First-principles data

crystal; space group; theory; remark; energy of mixing from KI and KF in the Fm-3m structure [meV/atom]
K4I3F; Pm-3m; PET-OMAD-S (machine-learned potential); doubtful: the cell and its end members may not have kept one structure; 147.1